{"compound": "monoclinic Na₂CN₂ (sodium carbodiimide)", "space_group": "C2/m, monoclinic", "method": "HSE06", "magnetic moment per atom [μB per atom]": 0.00}
{"compound": "cubic LuHfRu₆B (lutetium hafnium ruthenium boride)", "space_group": "F4̄3m, cubic", "method": "r²SCAN", "calculated band gap E_g [eV]": 0.00}